D019 ZrNi3 (P63/mmc) / DFT (r2SCAN) / formation energy -0.4 eV per atom
brownmillerite Sr2In2O5 (Ima2) / HSEsol / formation energy -2.2 eV per atom
benitoite-type BaSi4O9 / r²SCAN+rVV10 / formation energy -3.2 eV per atom
AgCuHgGeTe4 (I-4) / r²SCANh / formation energy -0.2 eV per atom
NaYMgMoO6 (P21) / DFT (r2SCAN) / formation energy -2.8 eV per atom
HfGaGe (Cmcm) / DFT (r2SCAN) / formation energy -0.5 eV per atom
CaSc2O4 (Fd-3m) / r²SCAN+U / formation energy -3.8 eV per atom
KCu2NbS4 (Ama2) / DFT (r2SCAN) / formation energy -1.0 eV per atom
MnFeSi2 (P21) / DFT (r2SCAN) / formation energy -0.3 eV per atom
ScVB4 (P6/mmm) / DFT (r2SCAN) / formation energy -0.9 eV per atom
PaSc3Ru3 (R3m) / DFT (r2SCAN) / formation energy -0.6 eV per atom
TiCu4Ag (F-43m) / DFT (r2SCAN) / formation energy 0.0 eV per atom
Rb2SeS2 (Cmc21) / r²SCAN+rVV10 / formation energy -1.0 eV per atom
SnGeS3 (P21/c) / r²SCAN+rVV10 / formation energy -0.5 eV per atom
Fe13Ga3 (Pm-3m) / DFT (r2SCAN) / formation energy -0.1 eV per atom
cadmium tetraphosphide (CdP4) (P41212) / r²SCAN+rVV10 / formation energy -0.1 eV per atom
TlCuZrS3 (Cmcm) / HSE06+D3 / formation energy -1.2 eV per atom
Ag2CdSnTe4 (I-42m) / DFT (r2SCAN) / formation energy -0.3 eV per atom
Ti2ZnIn (P4/mmm) / DFT (PBEsol) / formation energy -0.2 eV per atom
CaZnSn (P63mc) / DFT (r2SCAN) / formation energy -0.6 eV per atom
MgHg2Se3 (Imm2) / r²SCANh / formation energy -0.7 eV per atom
Lu(OH)2Cl (P21/m) / rev-vdW-DF2 / formation energy -2.2 eV per atom
spinel MgRh2O4 (Fd-3m) / hybrid DFT (HSE06) / formation energy -1.5 eV per atom
NiAsO4 (I41md) / r²SCAN+U / formation energy -1.2 eV per atom